clean Cu(111) surface, reaction Ru(acac)2(CO)2 → Ru(acac)(CO)2* + acac* (Ru(acac)2(CO)2 = bis(acetylacetonato)dicarbonylruthenium), 1.48 nm² supercell | optB88-vdW//r2SCAN+rVV10 (remark: not checked against measurements) | reaction energy from the separated reactants to the adsorbed products, with the surface annealed -1.54 eV
disordered RuO2 on Ru(0001) with an OH density of 3.8 nm⁻² (ruthenium native-oxide model), reaction [C4H9S]* + MoCl5 → Cl* + [C4H9S]MoCl4 at a full inhibitor layer of butanethiol (bound by BuSH + OH* → C4H9S* + H2O; 3.8 per nm²), less one molecule per cell,, 1.57 nm² supercell | optB88-vdW//r2SCAN+rVV10 (remark: not checked against measurements; its electronic state is in doubt; one patch of a glass that a learned potential made; the reference layer relaxed to a lower form) | overall energy change of reaction from isolated reactants to isolated products 0.47 eV
wurtzite-type CoO(0001) surface with a bridging OH coverage of 5.7 nm⁻² (model of the native oxide of Co), reaction O-H* + MoO2Cl2 → O-MoO2Cl* + HCl at a full inhibitor layer of butanethiol (bound by BuSH + OH* → C4H9S* + H2O; 5.7 per nm²), less one molecule per cell,, 1.40 nm² supercell | HSE06-D3(BJ)//r2SCAN+rVV10 (remark: not checked against measurements) | overall energy change of reaction from isolated reactants to isolated products -0.45 eV
TiN(111), with a full layer of O in the places of the next N, and H on one O in three, carrying the product of O-H* + Mo(NMe2)4 → O-Mo(NMe2)3* + HNMe2, reaction Mo(NMe2)3* + H2 → MoH(NMe2)2* + HNMe2, 0.93 nm² supercell | r2SCAN+rVV10 (remark: not checked against measurements; the gaseous product is hardly bound there; the precursor's own reaction is doubtful) | energy change of reaction from isolated reactants to adsorbed products 0.82 eV
(110) face of silicon in which every outermost atom carries one hydrogen atom, reaction Si-H* + Hf(MeCp)2Me(OMe) → Si-Hf(MeCp)2(OMe)* + CH4 (Hf(MeCp)2Me(OMe) = methoxo(methyl)bis(methylcyclopentadienyl)hafnium), 1.25 nm² supercell | HSE06-D3(BJ)//r2SCAN+rVV10 (remark: not checked against measurements) | energy change of reaction from isolated reactants to adsorbed products -0.90 eV | overall energy change of reaction from isolated reactants to isolated products -0.71 eV | energy of the separated products relative to the separated reactants, with surface annealing -0.93 eV | product desorption energy 0.19 eV
a-HfO2 slab with 6.7 surface OH per nm², reaction [C6H6N]* + HfCp(OMe)3 → OMe* + [C6H6N]Hf(C5H5)(OMe)2 (HfCp(OMe)3 = (cyclopentadienyl)trimethoxohafnium) at a full inhibitor layer of aniline (bound by aniline + OH* → C6H6N* + H2O; 4.2 per nm²), less one molecule per cell,, 1.19 nm² supercell | r2SCAN+rVV10 (remark: not checked against measurements; in the adsorbed product the ligand only bridges to the surface; one patch of a glass that a learned potential made) | energy change of reaction from isolated reactants to adsorbed products -0.65 eV
bare CoSi2(111), ending in a Si-Co-Si trilayer, reaction MoCl5 → MoCl4* + Cl*, 1.10 nm² cell | RPBE//r2SCAN+rVV10 (remark: not checked against measurements) | energy change of reaction from isolated reactants to adsorbed products -0.94 eV
α-cristobalite SiO2(101) with 4.9 single silanols per nm², reaction O-H* + HfCl4 → O-HfCl3* + HCl at a full inhibitor layer of (dimethylamino)trimethylsilane (bound by SiMe3(NMe2) + H* → SiC3H9* + C2H7N; 2.5 per nm²), less one molecule per cell,, 1.63 nm² cell | ωB97M-V//r2SCAN+rVV10 (remark: not checked against measurements) | overall energy change of reaction from isolated reactants to isolated products -0.29 eV